When the rupture of the Si–N linkage of Si(NH2)2(OH)-NHSiH3, a molecular model of silicon nitride, by HF together with acetic acid in aqueous medium (1 M pre-complexed etchant, +3 explicit H2O, associative route) is calculated with r2SCAN-D4/SMD//B3LYP-D4 (remark: this method missed its lab check), the Gibbs free energy of the fourth intermediate (adduct) relative to the separated reactants at 25 °C is -77.4 kJ/mol, the free energy ΔG of the fifth activated complex (2 hydrogen transfers) relative to the separate reactants at 25 °C is -63.1 kJ/mol, the ΔG of the fifth intermediate (adduct) vs. separated reactants at 25 °C is -94.2 kJ/mol, the free energy of the sixth transition state (Si-N bond breaking) relative to the isolated reactants at 25 °C is -81.4 kJ/mol and the ΔG of the product complex vs. separated reactants (25 °C) is -118.2 kJ/mol. We ran r2SCAN-D4/SMD//B3LYP-D4 on the aqueous cleavage of the Si-N bond of Si(NH2)2(OH)-N(SiH3)2 (a cluster model of silicon nitride) by H2F3⁻ (3 further explicit waters, etchant at 1 mol/L, associative path) (remark: this method missed its lab check) and found that its Gibbs free energy of the fourth intermediate (adduct) relative to the separated reactants at 25 °C is -19.3 kJ/mol, its ΔG of the fifth intermediate (adduct) vs. separated reactants at 25 °C is -26.3 kJ/mol, its free energy of the sixth transition state (Si-N bond breaking) relative to the isolated reactants at 25 °C is -17.0 kJ/mol and its ΔG of the product complex vs. separated reactants (25 °C) is -110.4 kJ/mol. When the aqueous cleavage of the Si-O bond of Si(OH)3-OB(OH)3⁻ (a cluster model of borosilicate glass) by HF with HCl (1 M pre-complexed etchant, +3 explicit H2O, associative route) is calculated with ωB97M-V/SMD//B3LYP-D4 (remark: this method missed its lab check), the Gibbs free energy of the fourth intermediate (adduct) relative to the separated reactants at 25 °C is -28.1 kJ/mol, the ΔG of TS5 (Si–O cleavage) vs. separated reactants at 25 °C is -23.4 kJ/mol and the ΔG of the product complex vs. separated reactants (25 °C) is -52.0 kJ/mol.